| crystal | symmetry | theory | elastic constant C44 [GPa] | Poisson's ratio (Hill average) | longitudinal speed of sound in a polycrystal [km/s] | transverse speed of sound in a polycrystal [km/s] | elastic Debye temperature [K] |
|---|---|---|---|---|---|---|---|
| AgCd2CCl | P4/mmm | MACE-MPA-0 (machine-learned potential) | 14.16 | 0.349 | 3.855 | 1.858 | 231.9 |